Task: estimate the DFT (r2SCAN) result for tungsten at the coincidence-lattice interface of rhodium (111) with the tantalum-terminated (0001) face of WC-type TaN (on the most open Rh position, 1 solute per 1.00 nm², 16:13 surface-cell ratio, 13.9° in-plane rotation, TaN under 1.5% and 1.5% strain) (remark: not checked against measurements; an idealized interface, with no sites tried inside the TaN).
Answer: impurity segregation energy with respect to the substitutional position in bulk Rh (negative = attractive) 1.12 eV

Task: estimate the RPBE result for Ta segregated at the Σ9 (221)[11̄0] symmetric tilt grain boundary in fcc Rh (solute concentration at the boundary of 1 atom/0.87 nm²) (remark: the same calculation in r2SCAN missed its lab check).
Answer: minimum segregation energy over all sites, relative to a substitutional site in bulk Rh (negative if bound) -0.19 eV

Task: estimate the RPBE+D4 result for W-doped Rh(111)/bilayer graphene coincidence interface (solute coverage of one atom per 0.81 nm², surface unit cells matched 13:16, relative rotation 13.9°, -1.6% and -1.6% strain on graphene) (remark: not checked against measurements; an idealized interface, with no sites tried inside the graphene; its dispersion energy is unsure; its electronic state is unsure).
Answer: minimum segregation energy over all sites, relative to a substitutional site in bulk Rh (negative if bound) -0.40 eV